crystal & system & functional & remark & result \\
\hline
gaseous FeBr2(CO)2 & name: dibromodicarbonyliron & ωB97M-V//ωB97X-D3(BJ) & - & triplet–quintet electronic energy gap, E(triplet) − E(quintet) 0.47 eV \\
α-cristobalite SiO$_2$(101) terminated by 4.9 non-geminal single silanol groups per nm² & reaction O-SiH(NMe2)2* → O-SiH2(NMe2)* + MeN=CH2 (β-hydride elimination; following O-H* + SiH(NMe2)3 → O-SiH(NMe2)2* + HNMe2; the grafted Si is bonded to one O of the surface), 1.63 nm² cell & transition-state theory on RPBE//r2SCAN+rVV10 & not checked against measurements; a lower path may exist & lg(k/s⁻¹) at 100 °C -25.2; lg(k/s⁻¹) at 200 °C -17.3; lg(k/s⁻¹) at 300 °C -12.1; lg(k/s⁻¹) at 400 °C -8.5 \\
the gas-phase dissociative ionization e⁻ + GeF2Br → GeFBr⁺ + F + 2 e⁻ & - & CCSD(T)//ωB97X-D3(BJ) & not checked against measurements & thermochemical reaction threshold ΔE(0 K) 13.52 eV \\
S substituting for Al at the Σ3 (112)[1-10] symmetric tilt grain boundary in CsCl-type IrAl & one solute atom per 0.88 nm² & PBEsol & not checked against measurements & minimum segregation energy over all sites, relative to a substitutional site in bulk IrAl (negative if bound) -1.38 eV \\